First-principles data

| Formula | Space group | Theory | Mean distance from the Sb site to its 4 nearest neighbours [Å] |
|---|---|---|---|
| InAlGa2Sb4 | Cm | DFT (PBE) | 2.740 |